Computed values

Formula & Space group & Case & Method & Remark & Result \\
\hline
MgCuIn$_4$ & I4/mcm, no. 140 & Au$_{Cu}$ center, on 1 of 4 sublattice sites & DFT (PBEsol) & - & substitutional energy -0.84 eV \\
SrPt$_4$ZnSb & P$\bar{1}$, no. 2 & Pt$_{i}^{0}$ center, 42 atoms per supercell & r2SCAN meta-GGA & - & largest displacement magnitude among host-lattice atoms 1.277 Å \\
ZrAg$_4$ & Immm, no. 71 & - & HSE06 hybrid DFT & - & DOS near E$_F$ (about ±0.2 eV) 0.373 states/eV per atom \\
Ti3In & - & (10-10) film, about 10 Å thick, with Al for the outermost In & DFT (PBEsol) & - & magnetic moment per atom 0.06 Bohr magnetons per atom \\
ordered Sb$_{2}$S$_{0.5}$Se$_{0.5}$Te$_{2}$ & R3m & O$_{\mathrm{S}}$, 1 in every 4 substituted & HSE06+D3(BJ) & - & theoretical largest E$_g$ near the Fermi energy 0.280 eV; theoretical energy separation between the highest filled and lowest empty states 0.280 eV \\
Sc$_2$Pd$_2$Ga (001) surface & Immm, no. 71 & 11.5 Å slab & DFT (PBEsol) & - & theoretical band gap 0.00 eV \\
RhPd$_3$As$_8$ (0001) surface & R$\bar{3}$, no. 148 & 6.9 Å slab & r2SCAN meta-GGA & doubtful: the cells may differ in a second way, such as a distortion that only some of them made, so their differences needn't come from the stated change & DOS near E$_F$ (about ±0.2 eV) 0.465 states/eV per atom \\
V3GaO8 & Cm & Ti substituting for V (site 1 of 3), 16.7% Ti & PBE0 & - & total spin magnetic moment of the cell 3 Bohr magnetons; maximum local spin moment 1.023 Bohr magnetons \\
Zr$_2$Ti$_6$Si$_7$Ge & Cm, no. 8 & V$_{Si}^{0}$ center (site 2 of 5), pure-element reservoirs, 32-atom supercell & HSE06 hybrid DFT & doubtful: it includes the strain energy of another functional's geometry & defect formation enthalpy ΔH$_f$ 2.92 eV \\
HfRu$_2$Ge (110) surface & Fm$\bar{3}$m, no. 225 & 4.4 Å slab & BLYP & - & work function φ 3.58 eV \\
Nb$_5$In$_2$ (100) surface & C2/m, no. 12 & 9.9 Å slab & WC & - & DOS near E$_F$ (about ±0.2 eV) 0.809 states/eV per atom \\
Fe3S & I-4 & (100) surface, 8.9 Å film & r2SCAN meta-GGA & - & DOS near E$_F$ (about ±0.2 eV) 0.691 states/eV per atom; spin polarization near E$_F$ -37.97 %; maximum local spin moment 2.857 Bohr magnetons \\
Y$_2$ScZn (110) surface & P4mm, no. 99 & 7.3 Å slab & PET-OMAD-S (machine-learned potential) & - & γ$_{surf}$ 0.95 J/m² \\
Ag$_2$SbTe$_2$Se & Cm, no. 8 & V$_{Se}^{0}$ center, 36 atoms per supercell & HSE06 hybrid DFT & doubtful: the average over energy may be far from the value at the Fermi level itself, and can even change the other way & DOS near E$_F$ (about ±0.4 eV) 0.438 states/eV per atom \\
Ba$_2$OsH$_6$ & Fm$\bar{3}$m, no. 225 & V$_{H}^{0}$ center, 36 atoms per supercell & r2SCAN meta-GGA & - & theoretical largest E$_g$ near the Fermi energy 1.162 eV; theoretical energy separation between the highest filled and lowest empty states 1.162 eV \\
Ca$_3$CuIn$_3$Si$_2$ (10$\bar{1}$0) surface & P$\bar{6}$2m, no. 189 & 18.7 Å slab & DFT-LDA & doubtful: it includes the strain energy of another functional's geometry & γ$_{surf}$ 1.03 J/m² \\